| Formula | Symmetry | Method | Result |
|---|---|---|---|
| CrPd5 intermetallic | P-62m | r²SCAN | electrons per atom (filled shells, Cr 3d) 4.7; band centre from the Fermi level (filled shells, Cr 3d) -1.81 eV; electrons per atom (filled shells, Pd 4d) 9.3; band centre from the Fermi level (filled shells, Pd 4d) -2.66 eV |
| AsBeCaF | P4/nmm | r²SCAN | electrons per atom (filled shells, As 4s) 1.4; band centre from the valence band top (filled shells, As 4s) -10.55 eV; electrons per atom (filled shells, As 4p) 4.1; band centre from the valence band top (filled shells, As 4p) -2.69 eV; electrons per atom (filled shells, F 2p) 5.8; band centre from the valence band top (filled shells, F 2p) -6.55 eV |
| Nb2O12Pb4TiZn | Pm | r²SCAN | electrons per atom (filled shells, Ti 3d) 2.0; band centre from the valence band top (filled shells, Ti 3d) -4.42 eV; electrons per atom (filled shells, Nb 4d) 2.6; band centre from the valence band top (filled shells, Nb 4d) -5.14 eV; electrons per atom (filled shells, O 2p) 4.9; band centre from the valence band top (filled shells, O 2p) -3.64 eV |
| Mg4TaPd15 intermetallic | P4/mmm | r²SCAN | electrons per atom (filled shells, Ta 5d) 3.6; band centre from the Fermi level (filled shells, Ta 5d) -3.38 eV; electrons per atom (filled shells, Pd 4d) 9.4; band centre from the Fermi level (filled shells, Pd 4d) -2.70 eV |
| NaMnPaSe4 | Imma | r2SCAN+rVV10 | electrons per atom (filled shells, Mn 3d) 5.3; band centre from the valence band top (filled shells, Mn 3d) -2.83 eV; electrons per atom (filled shells, Pa 6d) 2.7; electrons per atom (filled shells, Pa 5f) 1.7; band centre from the valence band top (filled shells, Pa 5f) -1.47 eV; electrons per atom (filled shells, Se 4p) 4.6 |
| Fe4Rh3Pt2 intermetallic | C2/m | r²SCAN | electrons per atom (filled shells, Fe 3d) 6.4; band centre from the Fermi level (filled shells, Fe 3d) -3.59 eV; electrons per atom (filled shells, Rh 4d) 8.4; band centre from the Fermi level (filled shells, Rh 4d) -2.68 eV; electrons per atom (filled shells, Pt 5d) 9.0; band centre from the Fermi level (filled shells, Pt 5d) -3.80 eV |
| IrCuGa2 | Cmme | r²SCAN | electrons per atom (filled shells, Ga 4p) 2.3; band centre from the Fermi level (filled shells, Ga 4p) -5.25 eV |
| PbIn2SnCl6 (lead indium tin chloride) | R3 | r2SCAN+rVV10 | electrons per atom (filled shells, Sn 5s) 1.9; band centre from the valence band top (filled shells, Sn 5s) -4.69 eV; electrons per atom (filled shells, Sn 5p) 1.4; electrons per atom (filled shells, Cl 3p) 5.4; band centre from the valence band top (filled shells, Cl 3p) -2.62 eV |
| NiAuIn2 intermetallic | P-3m1 | r²SCAN | electrons per atom (filled shells, In 5p) 2.0; band centre from the Fermi level (filled shells, In 5p) -3.46 eV |
| Pt9Zn2Sn intermetallic | P4/mmm | r²SCAN | electrons per atom (filled shells, Pt 5d) 9.0; band centre from the Fermi level (filled shells, Pt 5d) -3.30 eV; electrons per atom (filled shells, Zn 3d) 10; band centre from the Fermi level (filled shells, Zn 3d) -7.03 eV; electrons per atom (filled shells, Sn 5s) 1.5; band centre from the Fermi level (filled shells, Sn 5s) -7.88 eV |
| LiLa2Rh4As3 (lithium lanthanum rhodium arsenide) | P-4m2 | r²SCAN | electrons per atom (filled shells, As 4s) 1.5; band centre from the Fermi level (filled shells, As 4s) -11.93 eV; electrons per atom (filled shells, As 4p) 3.5; band centre from the Fermi level (filled shells, As 4p) -4.25 eV |
| Sr3N2 | R-3c | r²SCAN | electrons per atom (filled shells, N 2p) 4.8; band centre from the valence band top (filled shells, N 2p) -0.69 eV |